Simulation summary

β-Si3N4(0001) surface with OH and NH densities of 6.0 and 6.0 nm⁻², respectively, reaction O-[C3H9Si]* + Hf(NMe2)4 → O-Hf(NMe2)3* + [C3H9Si]NMe2 (Hf(NMe2)4 = tetrakis(dimethylamido)hafnium) at a full inhibitor layer of (dimethylamino)trimethylsilane (bound by SiMe3(NMe2) + H* → SiC3H9* + C2H7N; 2.0 per nm²), less one molecule per cell,, lateral cell area: 1.50 nm² by HSE06-D3(BJ)//r²SCAN+rVV10 (remark: not checked against measurements; the separated products may be too high; the slab has a lower form) -> overall reaction energy, separated reactants to separated products -0.69 eV